Experimentally, TiO2 (rutile, P42/mnm) has an electron affinity of 3.9 eV (approximate). With PBE, we obtain for a (001) slab of rutile titania (5.9 Å thick) an electron affinity of 4.16 eV.